Computed values

- the reaction WHCp2* → WCp2* + H* on W(110): harmonic transition-state theory on rev-vdW-DF2 (remark: this method missed its lab check on barriers) log10 of the forward rate constant in s⁻¹ (200 °C) 12.1, log10 of the forward rate constant in s⁻¹ (300 °C) 12.2, log10 of the forward rate constant in s⁻¹ (400 °C) 12.4, log10 of the backward rate constant in s⁻¹ (300 °C, per site at unit coverages) 10.3
- Al3Sc in Pm-3m, Re on Sc's site: r2SCAN + defect scattering theory (remark: not checked against measurements) residual resistivity in the dilute limit 21.8 μΩ cm per at.%
- MoF6 adsorbed on a free monolayer of MoS2, coverage 0.72 per nm², intact: r2SCAN+rVV10 (remark: the gap nearly closes, so it's sensitive to the cell and method) deformation energy of the surface 0.00 eV, deformation energy of the adsorbate 0.00 eV, interaction energy of the deformed adsorbate and surface -0.32 eV, nonlocal dispersion term of the adsorption energy -0.23 eV
- Ti-doped tetragonal ZrO2 (P42/nmc) with 9.38% of the cation sites substituted, fully relaxed, single Zr29Ti3O64 SQS: HSE06 on r2SCAN+rVV10 geometries (remark: not checked against measurements) highest filled level relative to the polar Pca21 phase's (aligned at the anions) -0.11 eV, lowest empty level relative to the polar Pca21 phase's (aligned at the anions) 0.30 eV
- gaseous InS, name: indium monosulfide: ωB97X-D3(BJ) zero-point energy 0.023 eV, harmonic wavenumber 379 cm-1
- β-Si3N4 in P63/m, interstitial Si, net spin 1 μB at charge +1 and 0 μB at charge 0: HSE06 (remark: the spin is unsure; such barriers missed their lab check, and real ones can be far lower) classical capture barrier from the configuration-coordinate curves (electron capture at charge +1) 1.89 eV, Marcus capture barrier (electron capture at charge +1) 0.38 eV, Marcus capture barrier (hole capture at charge 0) 1.77 eV
- bare Mo(110) slab, inhibitor layer of CF3C2H4SH (bound by CF3C2H4SH → C3H4SF3* + ½ H2), 1.54 nm² surface unit cell: rev-vdW-DF2//r2SCAN+rVV10 (remark: r2SCAN+rVV10 missed its lab check on layers' densities and losses; its electronic state is in doubt) saturation coverage (until sites run out or further molecules gain over 1.8 eV less than the first) 5.9 molecules per nm²
- gas-phase dissociative ionization e⁻ + CF3CHFCF3 → i-C3F7⁺ + H + 2 e⁻, parent molecule: 1,1,1,2,3,3,3-heptafluoropropane: r2SCAN-D4//ωB97X-D3(BJ) thermochemical threshold energy at 0 K 14.10 eV
- monoclinic ZrO2 in P21/c, N on O's site, charge +2, spin 1/2, on the O site with 3 Zr at a mean 2.09 Å, about C1 symmetry, nucleus: O with 1 N at 1.38 Å and 3 Zr at 2.29 to 2.30 Å, 1.38 Å from the atom with the most spin: HSE06 principal ¹⁷O hyperfine value (smallest in size) 8.04 MHz, principal ¹⁷O hyperfine value (middle in size) 11.8 MHz, principal ¹⁷O hyperfine value (largest in size) -59.7 MHz, core-polarization part of the isotropic ¹⁷O hyperfine coupling 17.3 MHz
- amorphous indium gallium oxide with an atomic In:Ga ratio of 1:1, O atom (bonded to 2 In and 1 Ga; 3.56 Å from the defect) at an O vacancy holding one H (charge -1; as H on metal; the missing O was bonded to 1 In and 2 Ga; nearest metals Ga at 1.9 Å, Ga at 2.0 Å, In at 2.2 Å, In at 3.1 Å and Ga at 3.2 Å): r2SCAN (remark: not checked against measurements; a learned potential made the glass; it may ionize in a larger cell; metals trap two of the electrons, and in HSE06 such forms are almost never as stable as charge +1; without the cell's charged background, about 0.2 eV higher per unit of positive charge; with the core hole its sign may differ) initial-state O 1s binding-energy shift (relative to its element's mean in the defect-free film) -0.04 eV, initial-state O 1s binding-energy shift (relative to the same atom without the defect) 0.07 eV
- Ge-Te bond breaking by HBr(aq) in GeTe modeled as a GeH2(OH)-TeGeH3 cluster, direct reaction with 1 M pre-associated etchant without forming an adduct, 3 extra explicit solvent waters: ωB97M-V/SMD//B3LYP-D4 (remark: this method missed its lab check; the vibrations don't confirm a saddle) gas-phase electronic part of the Gibbs energy barrier at 25 °C -47.7 kJ/mol, continuum solvation part of the Gibbs energy barrier at 25 °C 51.0 kJ/mol, zero-point part of the Gibbs energy barrier at 25 °C 6.2 kJ/mol, thermal enthalpy part of the Gibbs energy barrier at 25 °C 2.1 kJ/mol, entropic (-TΔS) part of the Gibbs energy barrier at 25 °C 50.6 kJ/mol
- cubic diamond (carbon), magnesium on a lattice site (Mg_C), charge state +1, 3 unpaired electrons, free-carrier scattering neglected: PBEsol (partly with r2SCAN force constants) + T-matrix and Boltzmann transport (remark: the same calculation in r2SCAN missed its lab check on dopants that give free carriers; leaves out scattering by the defect's spin or reorientation; from a small supercell, whose images affect the defect strongly) threshold defect concentration (lowering the lattice thermal conductivity at 300 K by 10%) 1.6e+18 cm⁻³, threshold defect concentration (lowering the lattice thermal conductivity at 300 K by 50%) 2.5e+19 cm⁻³